Formula  Symmetry  System  Theory  Remark  M_tot per cell [μ_B]  Largest on-site spin moment [μ_B]
HfZrPtS6  P3m1  neutral S vacancy (site 1 of 6), 36-atom cell  rVV10  doubtful: the moment doesn't fit the electron count, so bands are partly filled on this k-mesh  1.131  0.106
ScBr2I  C2/m, #12  Zr_Sc, site fraction 1/8  r2SCAN meta-GGA  -  1  0.547
SrSn2Se3  P-3m1, #164  As_Se (next to 6 Sn), site fraction 1/12  optPBE-vdW  doubtful: the moment doesn't fit the electron count, so bands are partly filled on this k-mesh  0.596  0.066
stannite copper cadmium tin sulfide  I-42m, #121  Pd_Cu, site fraction 1/8  HSE06 hybrid DFT  doubtful  1  0.468
Cd2Sn2As3Sb  C2, #5  neutral Sn_Sb, supercell size: 32 atoms  DFT (PBEsol)  doubtful  0.212  0.043
tetragonal spinel GeCu2O4  -  Ni_Cu, site fraction 1/8  r2SCAN+rVV10  not the ground state  9  1.682
Mg2GeO4  Imma  Ga substituting for Ge, 1 in 4  LDA+U  -  0.959  0.159
GaAl5As2Sb4  P3m1  neutral As vacancy (site 2 of 2), 48-atom cell  DFT (PBEsol)  doubtful  0.333  0.030
lithium niobate-type zinc metagermanate  -  P_O, site fraction 1/24  DFT-LDA  -  1  0.677
SrGeV2O8  P-3, #147  neutral Ge_V, supercell size: 36 atoms  DFT (PBEsol)  -  1  0.423
Sb2AsS2  C2/m, #12  Mn_Sb (3-fold site), site fraction 1/12  rVV10  -  3.999  3.712
Rb2VF4  I4/mmm, #139  Ba_Rb, site fraction 1/8  vdW-DF2  doubtful  0.014  2.691
In4Ga2TeSe5  P3m1  Ge substituting for Ga (next to 1 In and 3 Se), 1 in 6  r2SCAN+D3(BJ)  doubtful: the moment doesn't fit the electron count, so bands are partly filled on this k-mesh  0.876  0.146
MgGeP2O8  C2/m, #12  neutral H_i, supercell size: 48 atoms  r2SCAN+D3(BJ)  doubtful: the moment doesn't fit the electron count, so bands are partly filled on this k-mesh  0.899  0.117
CoC4N2H4Cl2  -  neutral v_C in a sheet, supercell size: 26 atoms  r2SCAN meta-GGA  -  6  2.619
UV2O6  P-31m  neutral Kr interstitial, 27-atom cell  HSE06 hybrid DFT  doubtful  10  1.754